- BAl3P3As (P3m1): r2SCAN meta-GGA bulk modulus 93 GPa
- Nb5Se4 (I4/m), on the lattice of Hf5Se4: SevenNet-l3i5 (machine-learned potential) bulk modulus 34 GPa